Compound & Case & Functional & Remark & Result \\
\hline
Si-N bond breaking by acid hydrolysis (H3O⁺ in water, Si3N4 cluster model Si(OH)3-NHSiH3) & without additional explicit water molecules, etchant 1 mol L⁻¹, associative route & ωB97M-V/SMD//B3LYP-D4 & this method missed its lab check; no saddle was found, so a constrained structure stands in for it; with so few waters the separated reactants lie too high, so the etchant seems too reactive & Gibbs energy of the first transition state relative to the separated reactants (Si-O forms, 25 °C) -25.5 kJ/mol \\
bixbyite-structure In2O3(111) fluorinated to 3.4 F per nm² & reaction In* + 3 F* + Htfac(g) → In vacancy + InF2(tfac)(g) + HF(g) (tfac = trifluoroacetylacetonate) at a top In atom (originally bonded to 3 O and 3 F), 1.78 nm² surface cell & RPBE//r2SCAN+rVV10 & r2SCAN+rVV10 missed its lab check on which materials etch & overall reaction energy per atom removed 3.37 eV \\
zircon-type hafnium orthosilicate & F-F pair (F_O–F_O), charge +1, spin 1/2, about C2 symmetry, nucleus: O with 1 Si at 1.63 Å and 2 Hf at 2.13 to 2.31 Å, 3.22 Å from the atom with the most spin, mean of 2 alike & HSE06 hybrid DFT & this charge is never the stable one & principal ¹⁷O hyperfine value (smallest in size) -4.10 MHz; principal ¹⁷O hyperfine value (middle in size) -4.15 MHz; principal ¹⁷O hyperfine value (largest in size) -7.92 MHz; core-polarization part of the isotropic ¹⁷O hyperfine coupling 0.72 MHz \\
amorphous indium gallium zinc oxide with an atomic ratio of In:Ga:Zn = 2:1:1 & O atom (bonded to 1 In, 1 Ga and 1 Zn; 2.55 Å from the defect) at an O vacancy holding one H (charge -1; as H on metal; the missing O was bonded to 1 In and 2 Ga; nearest metals Ga at 1.9 Å, Ga at 2.0 Å, In at 2.3 Å, In at 3.0 Å and Zn at 3.5 Å) & r2SCAN meta-GGA & not checked against measurements; a learned potential made the glass; it may ionize in a larger cell; metals trap two of the electrons, and in HSE06 such forms are almost never as stable as charge +1; without the cell's charged background, about 0.2 eV higher per unit of positive charge; with the core hole its sign may differ & initial-state O 1s binding-energy shift (relative to its element's mean in the defect-free film) 0.10 eV; initial-state O 1s binding-energy shift (relative to the same atom without the defect) 0.17 eV \\